compound, symmetry, system, functional, remark, result, experimental value
CaF2, -, "(111) film, about 9 Å thick, with Br for the outermost F", r2SCAN, -, E_vac − E_CBM 3.08 eV, -
trigonal ScAlP2(11-20) slab, "P3m1, #156", 4.0 Å thick film, PBEsol, -, E_vac − E_CBM 3.62 eV, -
orthorhombic ordered In0.8Ga0.2Sb(100) slab, "Imm2, #44", 4.6 Å thick film, WC, doubtful: it includes the strain energy of another functional's geometry, specific surface energy 0.41 J/m2, -
Mg2ZnO3, P-3m1, "Cu substituting for Zn, 1 in 9", HSE06, -, theoretical energy gap between occupied and unoccupied states 2.281 eV; net spin magnetic moment per cell 1 μB; maximum spin magnetic moment on a single atom 0.748 μB, -
rhombohedral ordered CdS0.2Se0.4Te0.4, "R3m, #160", -, PBE, -, frequency of the lowest Γ-point optical mode (negative values denote imaginary frequencies) 19.83 cm-1, -
hcp silver(11-20) slab, -, 8.8 Å thick film, PBE, -, specific surface energy 0.82 J/m2, Ag (Fm-3m): mean surface energy 1.14 J/m² (crystal-vapor)
monoclinic FeC2N2Te2, "C2/m, #12", "2D form, 1 monolayer", rev-vdW-DF2, doubtful, CBM effective mass 0.69 mₑ, -
SnSi2Ge3, Imm2, "(010) surface, 12.1 Å film, hydrogen-capped", PBEsol, -, E_surf with the bulk solid and H2 molecules as reference states 0.273 J/m2, -
chalcopyrite cadmium tin arsenide(110) slab, "I-42d, #122", 4.3 Å thick film, PBE, -, E_vac − E_VBM 5.23 eV, -
monoclinic AlBP2(100) slab, "C2/m, #12", 5.9 Å thick film, PBE, -, specific surface energy 0.61 J/m2, -
rhombohedral MgZr(11-20) slab, "R-3m, #166", 9.1 Å thick film, PBEsol, -, theoretical VBM–CBM gap 0.00 eV, -
rutile-type silica, -, -, LDA, doubtful: it includes the strain energy of another functional's geometry, ΔH_f -3.06 eV per atom, "formation enthalpy -874.4 kJ/mol, or -3.0207 eV/atom (stishovite, 298 K)"
Ni2ZnGe, Fm-3m, "neutral Ge vacancy, 32-atom cell, from the pure elements", PET-OMat-S (machine-learned potential), -, E_form 1.42 eV, -
ferroelectric lithium niobate, -, "neutral Nb vacancy defect (VNb), 40-atom supercell", PBE, -, "avg. 1NN radial relaxation around the defect (+ outward, − inward) 0.488 Å; maximum atomic displacement in the host lattice 0.644 Å", -
beta-silicon nitride(0001) slab, -, 4.4 Å thick film, HSE06@PBE, -, theoretical VBM–CBM gap 2.67 eV, bulk Si3N4 (amorphous): band gap 5.0 eV (298 K)
ordered TaVTe0.5Se3.5, -, 2D form, PBEsol, -, magnetic moment 0.22 μB/atom, -
NiZnSn2, -, "(10-10) film, about 7 Å thick, with Al for the outermost Sn", PBEsol, doubtful, density of electronic states g(E) within roughly 0.2 eV on either side of the Fermi level 0.495 states/eV per atom, -
ε-Ag3Sn, Pmmn, "(100) surface, 9.5 Å film", PBEsol, -, E_vac − E_F 4.50 eV, -
orthorhombic molybdenum digermanide(001) slab, -, 17.1 Å thick film, rev-vdW-DF2, doubtful: it includes the strain energy of another functional's geometry, specific surface energy 2.41 J/m2, -
hexagonal TaSiC2, "P6_3mc, #186", -, PBEsol, -, density of electronic states g(E) within roughly 0.4 eV on either side of the Fermi level 0.344 states/eV per atom, -
tetragonal La2Sb, "I4/mmm, #139", "neutral La vacancy defect (VLa) (8-fold site), 30-atom host supercell, Sb-rich regime", PBEsol, -, E_form -0.72 eV, -
Au3AsS3, R3c, -, PET-MAD-S 1.6 (machine-learned potential), -, bulk modulus 29 GPa, -
rhombohedral ordered In0.5Ga0.5Se0.5Te0.5, "R3m, #160", "substitutional Bi impurity at the Se site (BiSe), (0001) biaxial strain ε_∥ = +1% (ordered-cell indexing), 1 of 7 sublattice sites", SevenNet-0+D3(BJ) (machine-learned potential), -, ΔE_sub 1.04 eV, -
SrZrNi4P4, C2/m, "neutral Ni-on-P antisite (site 1 of 2), 30-atom cell, from the pure elements", PBEsol, -, E_form 1.67 eV, -
orthorhombic gallium arsenide, "Cmc2_1, #36", "neutral As vacancy defect (VAs), +1% biaxial strain in the (10-10) plane, 32-atom supercell", PBEsol, -, "avg. 1NN radial relaxation around the defect (+ outward, − inward) -0.198 Å; maximum atomic displacement in the host lattice 0.781 Å", -
tetragonal LaRu2Si2, "I4/mmm, #139", "substitutional Ge impurity at the Si site (GeSi), site fraction 1/10", PBE, -, density of electronic states g(E) within roughly 0.4 eV on either side of the Fermi level 0.477 states/eV per atom, -
orthorhombic ordered Sn0.5Si0.5O2(010) slab, "Cmmm, #65", 13.0 Å thick film, MACE-MPA-0 (machine-learned potential), -, specific surface energy 1.08 J/m2, -
monoclinic ordered Ga0.4Al0.6As0.6Sb0.4, "Cm, #8", "neutral Sb vacancy defect (VSb) (next to 4 Al), 30-atom supercell", PBEsol, -, "avg. 1NN radial relaxation around the defect (+ outward, − inward) -0.472 Å; maximum atomic displacement in the host lattice 0.555 Å", -
monoclinic ordered Sn0.5Ge0.5Se2, "P2/m, #10", "substitutional As impurity at the Se site (AsSe) (next to 2 Ge and 1 Sn), site fraction 1/16", r2SCAN, -, density of electronic states g(E) within roughly 0.4 eV on either side of the Fermi level 0.232 states/eV per atom, -
Mn2CoAu, P4/mmm, "(110) surface, 6.3 Å film", PBEsol, not the ground state, E_vac − E_F 4.63 eV, -
trigonal Mn3Ti2NbP6, "P-31m, #162", -, revTPSS, doubtful: it includes the strain energy of another functional's geometry, ΔH_f -0.81 eV per atom, -
rhombohedral ordered Na0.5Li0.5Ta0.5Nb0.5O3, "R3, #146", -, PBEsol, -, cell volume per atom 11.3 Å3/atom, -